DFT results

| Compound | Symmetry | Case | Theory | Remark | Result |
|---|---|---|---|---|---|
| Sr2SiGeO6 | P4/mmm | 1 + 1 superlattice | SCAN | - | reciprocal of the direction-averaged inverse hole effective mass 0.941 m0; median optical excitation energy 11.26 eV |
| HgZnS2 | No. 8 | - | r²SCAN | - | reciprocal of the direction-averaged inverse hole effective mass 0.269 m0 |
| HfZrO4 | No. 4 | superlattice, 2/2 stacking | GGA-PBEsol | doubtful | reciprocal of the direction-averaged inverse hole effective mass 3.080 m0 |
| CuInSeS | No. 81 | superlattice, 2/2 stacking | LDA+U | - | reciprocal of the direction-averaged inverse hole effective mass 0.132 m0 |
| BiSbNb2O8 | No. 8 | superlattice, 1/1 stacking | r²SCAN | doubtful | reciprocal of the direction-averaged inverse hole effective mass 2.767 m0 |
| Ga2AsP | No. 26 | superlattice, 1/1 stacking | GGA-PBEsol | - | reciprocal of the direction-averaged inverse hole effective mass 0.184 m0 |
| Cd2ZnHgS4 | No. 6 | superlattice, 1/1 stacking | r²SCAN | - | reciprocal of the direction-averaged inverse hole effective mass 0.299 m0 |
| Al2S2Te | I41md | - | AM05 | - | reciprocal of the direction-averaged inverse hole effective mass 1.721 m0 |
| Ga2Bi2SeS | No. 8 | superlattice, 1/1 stacking | MS0 | - | reciprocal of the direction-averaged inverse hole effective mass 0.182 m0 |
| ScN | No. 136 | - | GGA-PBEsol | - | reciprocal of the direction-averaged inverse hole effective mass 1.644 m0; median optical excitation energy 5.629 eV |
| ScAlTe3 | No. 44 | superlattice, 1/1 stacking | HSE | doubtful | reciprocal of the direction-averaged inverse hole effective mass 1.137 m0 |
| Zn2SnGeAs4 | No. 7 | superlattice, 2/2 stacking | r²SCAN | doubtful: the gap is so narrow that the bands may be inverted | reciprocal of the direction-averaged inverse hole effective mass 0.069 m0 |
| Li3AgH4S4 | No. 3 | - | r²SCAN | - | reciprocal of the direction-averaged inverse hole effective mass 1.062 m0 |
| Cd2SiGeN4 | I-4 | 3 + 3 superlattice | LAK | - | reciprocal of the direction-averaged inverse hole effective mass 1.122 m0 |
| alpha-cristobalite GeO2 | P41212 | - | SG4 | - | reciprocal of the direction-averaged inverse hole effective mass 2.681 m0 |
| ZrSnO4 | No. 113 | superlattice, 2/2 stacking | HSE | - | reciprocal of the direction-averaged inverse hole effective mass 1.680 m0 |